Calculated properties

With optB88-vdW, we obtain for ZrPd$_3$ [Pm$\bar{3}$m, #221] a lowest optical phonon frequency at Γ (imaginary shown as negative) of 131.1 cm^-1.

Calculations on Ag$_2$Rh$_5$ [I4/mmm, #139] (+1% axial strain in the [001] direction) with PET-OMat-S (machine-learned potential) yield a lowest optical phonon frequency at Γ (imaginary shown as negative) of 61.37 cm^-1.

As measured, TiAl (P4/mmm) has a shear modulus of 58.5 GPa (single crystal, relaxed, resolved on {111}<11-2> slip system, from measured elastic constants) and a Young's modulus of 176 GPa. As measured, TiAl (γ, P4/mmm) has a Poisson's ratio of 0.238. With PBEsol, we obtain for TiAl (titanium aluminide) [Pmma, #51] an electronic DOS in a window of about ±0.2 eV centered on the Fermi energy of 1.007 states/eV per atom, a Fermi-surface average of v$_F$ of 2.268 10⁵ m/s, a modulus of rigidity (Hill average) of 68.19 GPa, a Hill-averaged Young's modulus of 172.0 GPa, a ν$_H$ of 0.261 and a longitudinal sound velocity v$_l$ (polycrystalline) of 7.312 km/s.

Calculations on LaAuN [P4/nmm, #129] with HISS yield an electronic DOS in a window of about ±0.2 eV centered on the Fermi energy of 0.183 states/eV per atom, a modulus of rigidity (Hill average) of 60.54 GPa, a Hill-averaged Young's modulus of 155.2 GPa, a second-order elastic constant C$_{11}$ of 202.3 GPa, a second-order elastic constant C$_{12}$ of 91.88 GPa and a second-order elastic constant C$_{13}$ of 70.23 GPa.

Calculations on Sc$_2$InAlN$_4$ [Pm, #6] (uniaxial ε_[010] = +2%, ε$_⊥$ = 0) with DSH yield a computed direct band gap of 3.507 eV.

Calculations on Cu4SSeTe2 [P3m1] with PBEsol yield a volume per atom of 21 Å³/atom.

With PET-MAD-S 1.6 (machine-learned potential), we obtain for SrGa$_2$SiN$_4$ [I$\bar{4}$2m, #121] a volume per atom of 12 Å³/atom.

Calculations on TiWS$_2$Te$_2$ [P$\bar{6}$m2, #187] with optB88-vdW yield a magnetic moment of 0.0 Bohr magnetons per atom.